Q: What does r2SCAN meta-GGA give for HfTiN in P3m1, trigonal?
A: The volume-specific absorption cross-section σ_abs/V of a small sphere in H₂O (400–700 nm) is 16 μm²/μm³ and the volume-specific absorption cross-section σ_abs/V of a small sphere in H₂O (700–1350 nm) is 6.0 μm²/μm³.